{"compound": "K4Ag3AuZr2S8", "space_group": "C2", "system": "+1.6% uniaxial strain along [001]", "method": "HSE06", "calculated VBM–CBM gap [eV]": 2.61}